First-principles data

amorphous InGaZnO4 of low density (5.53 g/cm³), Zn atom (bonded to 4 O at 1.93 to 2.01 Å), defect-free, quenched sample 4 by HSE06 on r2SCAN geometries (remark: such values missed their lab check; a learned potential made the glass) => nuclear quadrupole coupling constant C_Q of ⁶⁷Zn -17.9 MHz